DFT results

With MACE-MPA-0 (machine-learned potential), we obtain for HfFeIrZn intermetallic [#216] a formation energy of -0.39 eV per atom.
With SevenNet-0 (machine-learned potential), we obtain for the rubidium cobalt selenide RbCoSe2 [#119] a formation energy of -0.48 eV per atom.
With r²SCAN, we obtain for the iridium indium boride Ir2In2B [#71] a formation energy of -0.28 eV per atom.
With PBEsol, we obtain for ordered Cs2PtSTe0.5Se0.5 [#8] a formation energy of -0.90 eV per atom.
Calculations on NbRu3RhAl3 [Amm2] with r²SCAN yield a formation energy of -0.83 eV per atom.
With PBEsol, we obtain for the hafnium lead germanide Hf4PbGe [#97] a formation energy of -0.31 eV per atom.
Calculations on the vanadium copper carbide V2CuC [#166] with PET-OMat-S (machine-learned potential) yield a formation energy of -0.27 eV per atom.
With PBEsol, we obtain for Al2PSb [R3m] a formation energy of -0.27 eV per atom.
Calculations on MgHfPdIn intermetallic [#216] with OFR2 yield a formation energy of -0.37 eV per atom.
Calculations on the scandium copper rhodium silicide Sc2CuRh3Si4 [#21] with PET-OMat-S (machine-learned potential) yield a formation energy of -0.87 eV per atom.
With HSE06, we obtain for ordered Mg0.2Cd0.4Zn0.4Se [#119] a formation energy of -0.93 eV per atom.
Calculations on ordered ZnS0.8Te0.2 [#82] with LDA yield a formation energy of -0.81 eV per atom.
Calculations on Hf4C3N [#65] with PBEsol yield a formation energy of -1.27 eV per atom.
Calculations on Se2Cl [#12] with PET-MAD-S 1.6+D3(BJ) (machine-learned potential) yield a formation energy of -0.19 eV per atom.
With AM05, we obtain for the vanadium gallium germanide V4GaGe [#123] a formation energy of -0.31 eV per atom.
With PBEsol, we obtain for BaSrBi2O2S3 [#8] a formation energy of -1.59 eV per atom.
With PET-OMAD-S (machine-learned potential), we obtain for the titanium gold tin carbide Ti4AuSnC2 [#187] a formation energy of -0.78 eV per atom.
With r²SCAN, we obtain for ZnZr3 intermetallic [#59] a formation energy of -0.09 eV per atom.
Calculations on GeSi4C5 [Imm2] with LDA (remark: doubtful: it includes the strain energy of another functional's geometry) yield a formation energy of -0.13 eV per atom.
Calculations on the lithium cadmium phosphide LiCdP [#166] with SCAN yield a formation energy of -0.51 eV per atom.
Calculations on ordered Cd0.25Zn0.75Se0.75Te0.25 [#156] with optPBE-vdW yield a formation energy of -0.58 eV per atom.
Calculations on YPdAl2 intermetallic [#63] with vdW-DF-cx (remark: doubtful: it includes the strain energy of another functional's geometry) yield a formation energy of -0.81 eV per atom.
With PBEsol, we obtain for the rubidium potassium copper arsenide RbK2Cu3As2 [#166] a formation energy of -0.28 eV per atom.
Calculations on Na2BF5 [#141] with PBEsol yield a formation energy of -2.88 eV per atom.
With LAK, we obtain for Na2MgCl4 [Cmmm] a formation energy of -2.19 eV per atom.
Calculations on MgGa2 intermetallic [#15] with HSE06 (remark: doubtful: it includes the strain energy of another functional's geometry) yield a formation energy of -0.06 eV per atom. Experiment gives MgGa2 (phase not stated) a formation enthalpy of -34.2 kJ/mol (referred to solid Mg and solid Ga).
With r²SCAN, we obtain for InGa4BP6 [#156] a formation energy of -0.32 eV per atom.
Calculations on Cu2AgAu intermetallic [#10] with SevenNet-0 (machine-learned potential) yield a formation energy of 0.05 eV per atom.
Calculations on Y2Rh2In [Immm] with r2SCAN+D3(BJ) yield a formation energy of -0.86 eV per atom.
With LAK, we obtain for ReSTe [#216] a formation energy of -0.41 eV per atom.
Calculations on ordered Sc0.25In0.25Ga0.5N [#8] with RPA@r2SCAN yield a formation energy of -0.51 eV per atom.
With LDA, we obtain for mercury(II) cyanamide [#14] (remark: doubtful: it includes the strain energy of another functional's geometry) a formation energy of 0.33 eV per atom. Experiment gives HgCN2 (phase not stated) a formation enthalpy of 276 kJ/mol (298 K).